DFT (r2SCAN) gives Mn substituting for Cu at the (101)[010] symmetric tilt grain boundary in θ-CuAl2 (1.08 solute atoms per nm²) (remark: not checked against measurements; a lower structure of the clean boundary exists; the solute's site lies off the boundary plane) a segregation energy from the same sort of site in bulk CuAl2 (negative if bound) (most stable site) of -0.03 eV.